DFT results

Crystal	Space group	System	Functional	Remark	Mean electron mass [electron masses]
NiRbCsH$_{4}$	I$\bar{4}$m2	-	HSE06	-	0.66
Ti$_{2}$BaO$_{5}$	Pnma	uniaxial [010] strain of +0.8%	PBEsol	-	1.90
WZn$_{2}$MgN$_{4}$	I$\bar{4}$2m	-	r2SCAN	-	0.65
SnBe$_{2}$SiPAs$_{3}$	P1	-	N12	-	0.31
C$_{54}$H$_{58}$Ge$_{2}$	P$\bar{1}$	-	HSE06+D3(BJ)	doubtful	1.50
2H delafossite GaCuO$_{2}$	-	uniaxial [0001] strain of +1%	PBEsol+D3(BJ)	-	0.45
PdCs$_{2}$F$_{6}$	Fm$\bar{3}$m	-	vdW-DF	-	4.63
Y2SeO6	I-42m	-	AM05	-	0.78